DFT results

1. SrHBr in P4/nmm, at 300 K: DFT-r2SCAN κL 3.4 W m⁻¹ K⁻¹, isotopically pure κph 3.5 W m⁻¹ K⁻¹, lattice contribution to the thermal conductivity with 100 nm grains 2.9 W m⁻¹ K⁻¹, lattice thermal diffusivity αL 2.4 mm²/s, heat capacity at constant volume (Cv) 1.43 MJ/(m³ K), heat-capacity-weighted anharmonic linewidth-to-frequency ratio in percent 2.7
2. Gd2Cl3 in #12, at T = 600 K: r2SCAN+rVV10 κL 1.7 W m⁻¹ K⁻¹, isotopically pure κph 1.7 W m⁻¹ K⁻¹, lattice contribution to the thermal conductivity with 100 nm grains 1.3 W m⁻¹ K⁻¹, lattice thermal diffusivity αL 1.1 mm²/s, heat capacity at constant volume (Cv) 1.54 MJ/(m³ K), heat-capacity-weighted anharmonic linewidth-to-frequency ratio in percent 3.1